formula  symmetry  case  method  result  experiment
HgIn$_{6}$Te$_{4}$ ($\bar{1}$11) surface  P$\bar{1}$  -  r²SCAN+rVV10  E$_{surf}$ 0.4 J/m2  -
Mn$_{2}$Al  I4/mmm  -  DFT (r2SCAN)  magnetic moment 0.0 Bohr magnetons per atom  -
TiW  C2/m  -  DFT (r2SCAN)  formation energy from the elements 0.0 eV/atom  -
LaMg$_{2}$VN$_{4}$  P3$_{1}$21  -  DFT (r2SCAN)  bulk modulus K 115 GPa  -
ZrO2  P42/nmc  temperature: 300, grain: 20  Boltzmann equation in PET-MAD, on a structure that the potential relaxed and DFT didn't  wave-like tunneling fraction of κ$_{L}$ at room temperature from the Boltzmann transport equation with a machine learning potential 12.20 %; four-phonon scattering fraction for heat-carrying phonons at room temperature (BTE, MLIP) 11.2 %; MLIP-BTE mean free path Λ$_{50}$ at 50% thermal conductivity accumulation at room temperature 2.2 nm; phonon thermal conductivity along a at room temperature from the BTE with MLIP force constants 4.94 W/m·K; κ$_{ph}$,b (300 K, MLIP + BTE) 4.94 W/m·K; κ$_{ph}$ ∥ c (300 K, BTE, ML potential) 3.80 W/m·K  thermal conductivity = 2.3 W/(m K) (TZP ceramic), thermal conductivity = 2.5 W/(m K) (tetragonal, ceramic, 293 K, Y2O3-stabilised (Y-TZP))
V$_{2}$O$_{4}$F  Cm  -  r²SCAN+U+rVV10  formation energy from the elements -2.4 eV/atom  -
ScHfB4  C2/m  -  DFT (r2SCAN)  lowest principal value of ρ$_{e}$-ph at room temperature from the r2SCAN functional 7.92 μΩ cm; maximum-to-minimum directional resistivity ratio from the r²SCAN functional 1.46; ρ$_{ph}$(77 K) from Ziman's formula with r2SCAN 0.45 μΩ cm; temperature coefficient of resistivity (TCR) due to electron-phonon scattering at room temperature, calculated with r2SCAN 0.537 % per K; τ$_{Drude}$ (300 K, r2SCAN) 22.7 fs; plasma energy ħω_p (r2SCAN) 4.88 eV  -
PbPo  Fm-3m  -  r²SCAN+rVV10  shear modulus 25 GPa; Young's modulus of elasticity 63 GPa  -
VNiB$_{3}$  Cmcm  -  DFT (r2SCAN)  shear modulus 186 GPa; Young's modulus of elasticity 460 GPa  -
LiCa$_{3}$C$_{20}$  Pmmm  -  DFT (r2SCAN)  theoretical band-gap energy 0.0 eV  -
Ba$_{4}$In$_{2}$O$_{7}$  Cmcm  -  r²SCAN+rVV10  formation energy from the elements -2.4 eV/atom  -
LiBeP  P4/nmm  -  hybrid DFT (HSE06)  minimum vertical separation between the two lowest conduction bands near the CBM (HSE06, up to 5 eV) 1.39 eV; limited density-of-states mass m$_{d}$ for electrons with the HSE06 hybrid functional 0.42 m_0  -
bixbyite In2O3  Ia-3  -  DD-r²SCANH with spin-orbit coupling  E$_{g}$^dir − E$_{g}$ (DD-r2SCANH) 0.00 eV  -
CaNi$_{3}$B (111) surface  Pm$\bar{3}$m  -  DFT (r2SCAN)  work function 3.1 eV  -
MgGa6Al5Nb3O24  Cm  -  DFT (r2SCAN)  magnetic moment 0.0 Bohr magnetons per atom  -
CuIrO$_{2}$  R$\bar{3}$m  -  r²SCAN+U  bulk modulus K 193 GPa  -
CdZn$_{3}$Mn$_{4}$S$_{8}$  Cmm2  -  r²SCAN with the gap of HSE06, with independent particles  k (film, λ = 193 nm) 1.15; optical constant n of the film at a wavelength of 193 nm 2.39  -
Be$_{4}$ZnSiC$_{4}$  P$\bar{4}$m2  -  DFT (r2SCAN)  atomic volume 9 Å^3/atom  -
MnNiSn (011) surface  Cmcm  -  DFT (r2SCAN)  E$_{surf}$ 1.1 J/m2  -
Ir7Si  P4/mmm  -  DFT (r2SCAN)  magnetic moment 0.0 Bohr magnetons per atom  -
CoMnCr4O8  F-43m  -  r²SCAN+U  magnetic moment 0.3 Bohr magnetons per atom  -
CrO3  Pnma  -  r²SCAN+rVV10  formation energy from the elements -1.6 eV/atom  CrO3 (orthorhombic, Ama2): formation enthalpy = -589.5 kJ/mol, or -1.527 eV/atom (298 K)
Mg$_{3}$Pd(OH)$_{6}$Cl$_{2}$  C2/m  -  the Bethe-Salpeter equation (on r²SCAN's bands)  E$_{b}$^BSE (lowest singlet exciton) 2.694 eV; splitting between the lowest singlet and the lowest bright exciton 1917 meV; splitting between the lowest singlet and the first non-dark singlet 1917 meV; total oscillator strength density of the lowest-lying bright exciton 0.17 per nm³; polarization-maximized oscillator strength of the lowest bright excitonic transition 0.5 per nm³; singlet–triplet exchange splitting of the lowest exciton 862.3 meV  -
Li$_{3}$LaTi$_{2}$Nb$_{2}$O$_{12}$  R3  -  DFT (r2SCAN)  magnetic moment 0.0 Bohr magnetons per atom  -
LuAlTeO$_{6}$  P312  -  hybrid DFT (HSE06)  magnetic moment 0.0 Bohr magnetons per atom  -
Sr2MgBi2  Cmc21  -  r²SCAN+rVV10  bulk modulus K 31 GPa  -
Cs$_{4}$NiPdSbP$_{3}$  P2$_{1}$/m  -  DD-RSH-CAM with spin-orbit coupling  theoretical band-gap energy 1.6 eV  -
ScSbO$_{4}$  I4$_{1}$md  -  DFT (r2SCAN)  theoretical smallest direct band-gap energy E$_{g}$,dir 2.00 eV  -
CoRuSi$_{2}$  P4/mmm  -  DFT (r2SCAN)  formation energy from the elements -0.5 eV/atom  -
Li$_{2}$O (210) surface  P4$_{2}$/mnm  -  DFT (r2SCAN)  E$_{surf}$ 0.9 J/m2  -
monoclinic Ag2MgSiTe4  No. 7  -  DFT (r2SCAN)  formation energy from the elements -0.3 eV/atom  -
In$_{3}$Sn  Pm$\bar{3}$m  -  DFT (PBEsol)  atomic volume 26 Å^3/atom  -